Calculated properties

We ran LDA on zinc-blende SiGe (F-43m) and found that its calculated minimum vertical band gap is 1.161 eV.
We ran SCAN on ordered LiTa₀.₅Nb₀.₅O₃ (No. 146) (remark: doubtful: it includes the strain energy of another functional's geometry) and found that its E_f is -2.94 eV/atom.